Formula	Space group	System	Theory	Remark	Result
dissociation of adsorbed SiH4 into adsorbed SiH3 and H on I-covered, Si-terminated tetragonal MoSi2(112) (6.5 I nm⁻²)	-	1.24 nm² cell	rev-vdW-DF2	this method missed its lab check on clean surfaces' barriers; the layer has a lower arrangement that the search missed; the surface itself rearranges	TS energy vs. gas-phase reactant 0.91 eV
Cl-covered Ta(110) at a coverage of 13.0 Cl atoms/nm², starting from the clean surface	-	0.92 nm² cell	r2SCAN+rVV10	-	mean Bader charge before modification of surface Ta bonded to 3 Cl of the added atoms -0.12 e; mean net atomic charge (Bader) after modification, surface Ta with 3 added Cl neighbours 0.52 e; ⟨d(Ta–Ta)⟩ of the intact back bonds before modification for surface Ta bonded to 3 of the added Cl atoms 2.825 Å; mean Ta–Ta back-bond length after modification, intact back bonds of surface Ta bonded to 3 added Cl 2.858 Å
corundum (aluminum(III) oxide)	-	pair made of La substituting for Al and Zr substituting for Al, charge +1	DFT (r2SCAN)	such values missed their lab check	ΔEB(O 1s) relative to the perfect crystal (initial state, mean of 3 atoms 1.6 Å from the defect centre) 0.33 eV; ΔEB(O 1s) relative to the perfect crystal (initial state, mean of 3 atoms 2.8 Å from the defect centre) -0.03 eV; ΔEB(O 1s) relative to the perfect crystal (initial state, mean of 3 atoms 3.1 Å from the defect centre) 0.67 eV; ΔEB(O 1s) relative to the perfect crystal (initial state, mean of 3 atoms 4.2 Å from the defect centre) 0.63 eV; ΔEB(O 1s) relative to the perfect crystal (initial state, mean of 2 atoms 5.7 Å from the defect centre) 0.48 eV
β-Si3N4(0001) surface terminated with 6.0 OH and 6.0 NH per nm²	-	band of the bend of NH bonded to two Si (mixed with the torsion of OH bonded to Si; the lower in wavenumber of 2 such; one mode per cell) at the reacting site before the step O-H* + SiMe3(NMe2) → O-SiMe3* + HNMe2, 1.5 nm² cell	r2SCAN+rVV10	such values missed their lab check in r2SCAN+rVV10	ω_harm 814 cm⁻¹; harmonic freq. (deuterated, H → D) 610 cm⁻¹
4H-carborundum	P63mc	pair made of Sc substituting for Si and the F interstitial, 4H polytype, charge +1, Cs symmetry, atom: the defect's F, with 1 C and 1 Sc as neighbours	DFT (r2SCAN)	-	highest single-atom vibrational wavenumber with all other atoms frozen 778 cm⁻¹; ν̃_E (intermediate-stiffness axis, all other atoms fixed) 247 cm⁻¹; Einstein wavenumber along the softest principal axis (all other atoms fixed) 161 cm⁻¹
monoclinic HfO2	P21/c	S on O's site next to Sc on Hf's site, charge +1, on the O site with 3 Hf at 2.04 to 2.14 Å	DFT (r2SCAN)	-	Bader charge on a single O atom at 1.9 Å from the defect centre -1.19 e; Bader charge on a single O atom at 2.3 Å from the defect centre -1.36 e; Bader charge on a single O atom at 2.4 Å from the defect centre -1.30 e; Bader charge on a single O atom at 2.6 Å from the defect centre -1.35 e; Bader charge on a single Hf atom at 2.9 Å from the defect centre 2.61 e; Bader charge on a single Hf atom at 3.0 Å from the defect centre 2.56 e
bare Cu(111)	-	one impact of a neutral 50 eV Ar atom, incident at 55° from the normal, on a line that passes 1.03 Å from Cu at the top and 1.82 Å from Cu at the top, slab at 0 K, depths below the host's highest atom, negative above it	r2SCAN molecular dynamics	one trajectory, not a mean	slab KE at t = 26.1 fs 0.05 eV; slab KE at t = 30.6 fs 1.27 eV; slab KE at t = 31.6 fs 2.36 eV; slab KE at t = 45.8 fs 8.72 eV; slab KE at t = 66 fs 8.91 eV; slab KE at t = 80.8 fs 6.40 eV
titanium monosilicide	Pnma	Ca substituting for Ti, rich limits set by the pure elements or spontaneous vacancies, ignoring other compounds	PBEsol on r2SCAN geometries	not checked against measurements	dissolution energy of Ca from bulk Ca (Ti-rich) 2.37 eV; dissolution energy of Ca from bulk Ca (Si-rich) 0.66 eV
LaF3(0001) surface	-	ligand transfer F* + TaCl5 → Cl* + TaFCl4, which hands Cl to a top La atom (originally bonded to 9 F), 1.33 nm² cell	r2SCAN+rVV10	other bonds change too; the saddle may be that of another motion	ZPE correction to the activation energy from the adsorbed state -0.01 eV; zero-point energy correction to the transition-state energy, relative to the separated reactants 0.02 eV
non-polar orthorhombic (Pbcn) HfO2 with Y on 6.25% of the cation sites and W on 3.12% of the cation sites	-	stress-free, one quasi-random Hf29Y2WO64 cell	DFT (r2SCAN)	not checked against measurements	shortest axis of the pseudocubic unit cell 4.923 Å; intermediate pseudo-cubic cell parameter 5.234 Å; longest pseudocubic lattice constant 5.753 Å
aqueous equilibrium [Sc(H2O)7]³⁺ + Cl⁻ ⇌ [ScCl(H2O)5]²⁺ + 2 H2O	-	-	ωB97M-V/C-PCM//B3LYP-D4 with no outer waters	the same calculation in ωB97M-V/SMD missed its lab check	log10 of the complex formation constant at 25 °C 11.4
Al2O3 (amorphous) on MoS2 (monolayer)	-	O atom (bonded to 2 Al at 1.83 to 1.92 Å with an angle of 114°; 0.0 Å from the defect's centre; 1.7 Å into the amorphous Al2O3 from the interface) at an O dangling bond (backed by two Al) (charge 0; spin moment 1 μB; 1.7 Å into the amorphous Al2O3 from the interface) in a stack	HSE06 on HSE06+D3(BJ) geometries	one small model of the interface	O IAO charge (ground state) -0.46 e
tetragonal SrTiO3	I4/mcm	Rh on Ti's site, net spin 3 μB at charge +2 and 2 μB at charge +1	HISS	depends on the cell's size; may include a distortion of the host itself; such values missed their lab check	relaxation energy in charge state +2, from the equilibrium geometry of charge state +1 0.82 eV; S (q = +2, from the q = +1 geometry) 17; effective vibrational energy ħΩ of the charge +2 state along the +2/+1 configuration coordinate 37 meV; relaxation energy in charge state +1, from the equilibrium geometry of charge state +2 0.91 eV; S (q = +1, from the q = +2 geometry) 17; effective vibrational energy ħΩ of the charge +1 state along the +2/+1 configuration coordinate 44 meV
amorphous In-Ga oxide (In:Ga = 1:1)	-	O atom (neighbours Ga at 1.88 Å (which has 4 O), In at 2.08 Å (4 O), In at 2.13 Å (4 O); 2.35 Å from the defect) at an O vacancy (charge 0; the missing O was bonded to 3 In and 1 Ga; nearest metals In at 1.6 Å, In at 2.0 Å, Ga at 2.4 Å, In at 2.4 Å and In at 3.7 Å)	HSE06 ΔSCF on r2SCAN geometries	not checked against measurements; a learned potential made the glass	oxygen 1s core-level binding energy minus its mean value in the film without defects -0.11 eV
gaseous VMe4	-	name: tetramethylvanadium	binary-encounter-Bethe (BEB) theory on Hartree-Fock orbitals with an ωB97M-V threshold	not checked against measurements	total electron impact ionisation cross-section at 8 eV 0.0344 Å²; total electron impact ionisation cross-section at 10 eV 0.163 Å²; total electron impact ionisation cross-section at 12 eV 0.572 Å²
W vacancy (V_W) close to the interface between amorphous Al2O3 and the underlying monolayer WSe2	-	3.2 Å into the monolayer WSe2 from interface 2, at a site bonded to 6 Se	HSE06+D3(BJ)	one site in one model; one charge is only metastable; includes a wider rearrangement of the stack; the carrier is trapped on other atoms nearby; not converged with the cell's size; a broken-symmetry spin state; this method missed its lab check	Fermi level at the -3/-4 charge-state crossover, relative to the monolayer WSe2 VBM 1.95 eV; (-3/-4) CTL below the CBM of monolayer WSe2 -0.20 eV; thermodynamic charge-state transition energy (-3/-4) measured from the valence band top of amorphous Al2O3 4.14 eV; E_CBM(a-Al2O3) − ε(-3/-4) 1.30 eV
diamond cubic Si	Fd-3m	Al on Si's site next to Se on Si's site, charge 0, spin 1/2, about C3v symmetry, nucleus: Si with 4 Si at 2.36 Å, 3.86 Å from the atom with the most spin, mean of 3 alike	PBEsol on HSE06 geometries	probably depends on the cell's size	net spin within the atom's Voronoi cell 0.009 electrons
cubic BN (F-43m) with C on 6.25% of the B sites (5.3×10²¹ cm⁻³)	-	periodic array of neutral dopants, at the undoped r2SCAN lattice, site symmetry 3m, no spin-orbit coupling	HSE06 on r2SCAN geometries	not checked against measurements; the valence band edge is ill-defined	calculated mean in-gap impurity-band position ⟨EIB⟩ − E_VBM (majority spin) 3.59 eV; calculated onset of the in-gap majority-spin impurity band (VBM set to zero) 3.00 eV; calculated energy above Ev of the top of the majority-spin impurity band in the band gap 3.69 eV; degree of filling of the spin-majority impurity band in the forbidden gap 100 %; projection of the spin-up (majority) in-gap impurity band onto the C atom 46 %; combined contribution of the sites adjacent to the C dopant to the spin-majority defect band in the gap 32 %
bare rutile SnO2(110)	-	etch step *SnBr + HBr(g) → *SnBr-Br + H (on 1 O) (HBr splitting its H-Br bond; once the site has reacted with 1 HBr), 1.29 nm² cell	RPBE//r2SCAN+rVV10	not checked against measurements; a higher saddle may lie on the way; other bonds change too; sensitive to the slab's thickness; the product isn't quite the equation's; the saddle covers only a later part of the step; the saddle covers only part of the step	activation energy of the reverse reaction 0.28 eV
gaseous Co(OH)(CO)2	-	-	ωB97M-V//ωB97X-D3(BJ)	the singlet is spin-contaminated, so the true gap may be twice this	E(singlet) − E(triplet) 40.5 kJ mol⁻¹
gas-phase DEA to AsCl2(hmds) forming AsCl2⁻ + hmds	-	hmds: bis(trimethylsilyl)amido	r2SCAN-D4//ωB97X-D3(BJ)	not checked against measurements; a ground state's spin is unsure	thermodynamic energy threshold E_thr at 0 K 1.33 eV
platinum dialuminide	Fm-3m	Y diffusion via vacancies, on Al's site, paired with a vacancy of Al	optB86b-vdW on r2SCAN geometries	the same calculation in r2SCAN missed its lab check; may not be converged with the cell's size	extrinsic diffusion activation energy (fixed vacancy concentration) 0.37 eV
CH3CH2CH2CH2* → CH3CH2CH2CH* + H* on Al/Cu-terminated θ-CuAl2(101)	-	-	harmonic transition-state theory on RPBE//rev-vdW-DF2	-	200 °C forward rate constant, log10(k/s⁻¹) -0.2; 300 °C forward rate constant, log10(k/s⁻¹) 2.1; 400 °C forward rate constant, log10(k/s⁻¹) 3.7; log10 of the reverse rate coefficient in s⁻¹ per surface site at 300 °C, for unit coverages of the reacting species 7.2
carbon	Fd-3m	substitutional Ni dopant, charge -2, spin 1, about C3v symmetry, nucleus: C with 4 C at 1.52 to 1.55 Å, 3.97 Å from the atom with the most spin, mean of 3 alike	DD-PBE0 on HSE06 geometries	-	¹³C Fermi contact term a 5.68 MHz; ¹³C anisotropic hyperfine parameter b (A∥ = a + 2b) 0.71 MHz; net spin within the atom's Voronoi cell 0.009 electrons
reaction NH2* → NH* + H* on Ru/Si-terminated CsCl-type RuSi(110) precovered with 14.4 Si per nm²	-	0.97 nm² cell	harmonic transition-state theory on rev-vdW-DF2	this method missed its lab check on clean surfaces' barriers; the surface itself rearranges	200 °C forward rate constant, log10(k/s⁻¹) 6.4; 300 °C forward rate constant, log10(k/s⁻¹) 7.2; 400 °C forward rate constant, log10(k/s⁻¹) 7.9; log10 of the reverse rate coefficient in s⁻¹ per surface site at 300 °C, for unit coverages of the reacting species 5.1
gallium(III) antimonide	-	Ti substituting for Ga, net spin 1 μB at charge 0 and 2 μB at charge -1	DD-r2SCAN	such barriers missed their lab check, and real ones can be far lower	Eb,n (classical, CC diagram, q = 0 before capture) 0.17 eV; activation barrier for capture of an electron at charge 0, Marcus model 0.17 eV; nonradiative hole capture barrier in the Marcus approximation, charge state -1 before capture 0.90 eV
H-covered InN(000-1)	-	reaction GaH(g) → GaH* (adsorption of a growth species), H on three top atoms in four, 1.30 nm² cell	rev-vdW-DF2//r2SCAN+rVV10	not checked against measurements	adsorption energy Ead (more negative means stronger binding) -1.41 eV
lone Fe adatom at a step of Nb(110) whose edge runs along a close-packed row	-	-	r2SCAN+rVV10	this method missed its lab check on barriers; the adatom is metastable, as it's lower once it enters or rearranges the surface; the slab's magnetism may be an artefact	Ed on the upper terrace (hop mechanism) 0.274 eV; diffusion barrier for hopping along the lower step edge 0.368 eV; step-edge exchange barrier for downward transport, referenced to the adatom at the upper edge 0.361 eV; Schwoebel barrier for exchange at the step edge (descent saddle less terrace saddle) 0.103 eV
NiF2(110) surface	-	reaction Ni* + F* + Si(CH3)3(OCH3)(g) → Ni(OCH3)* + SiF(CH3)3(g) at a top Ni atom (originally bonded to 5 F), 1.20 nm² cell	HSE06-D3(BJ)//r2SCAN+rVV10	not checked against measurements	ligand-uptake reaction energy -0.49 eV
F_O in an amorphous HfO2/amorphous SiO2 stack between TiN(001) electrodes with 1.7 excess O per nm²	-	9.0 Å from the electrode's outer plane at interface 2 (with the amorphous SiO2) and 1.8 Å from the boundary between the oxides, in the amorphous SiO2, at a site bonded to 2 Si, 8.6×10¹³ per cm²	LAK	one site in one model; another charge is nearly as low	defect charge state q at the Fermi level of the electrode 1 e; number of electrons transferred from the defect to the electrode (Bader) 0.48; QTAIM atomic charge of F -0.89 e
cubic yttrium sesquioxide	Ia-3	Cu substituting for Y, charge -1, spin 1/2, on the Y site with 6 O at a mean 2.28 Å, about C1 symmetry, nucleus: O with 1 Cu at 2.07 Å and 3 Y at 2.28 to 2.37 Å, 2.07 Å from the atom with the most spin, mean of 2 alike	r2SCAN on HSE06 geometries	in a test radical the isotropic part was over 25% off the all-electron value	a_iso(¹⁷O) -37.1 MHz; ¹⁷O dipolar hyperfine coupling T (A∥ = a_iso + 2T) -14.3 MHz
gaseous Mo(EtCp)(CO)	-	name: carbonyl(ethylcyclopentadienyl)molybdenum	binary-encounter-Bethe (BEB) theory on G0W0 levels//ωB97X-D3(BJ)	not checked against measurements	maximum total ionisation cross section by electron impact 29.1 Å²; position of the maximum in the electron ionisation cross-section 70 eV